{"compound": "wurtzite aluminum nitride", "system": "Y_Al–Hf_Al, in the q = +1 charge state", "method": "r2SCAN", "N Bader charge (one atom, 3.6 Å from the defect center) [e]": -2.28, "Al Bader charge (one atom, 3.8 Å from the defect center) [e]": 2.40, "Al Bader charge averaged over 2 atoms located 4.1 Å from the center of the defect [e]": 2.40, "N Bader charge (one atom, 4.2 Å from the defect center) [e]": -2.39, "Al Bader charge averaged over 2 atoms located 4.4 Å from the center of the defect [e]": 2.40, "Al Bader charge (one atom, 6.1 Å from the defect center) [e]": 2.40}